Formula	Method	Remark	Result
CFO/Rh(111) adsorption system	rev-vdW-DF2	this method missed its lab check	formation energy (against H2O(g), CH4(g), HF(g) and H2(g)) 1.56 eV
CH3CH2CH2CH2 adsorbed on the Al/Sc termination of Al3Sc(111)	rev-vdW-DF2	this method missed its lab check	formation energy (against CH4(g) and H2(g)) 2.02 eV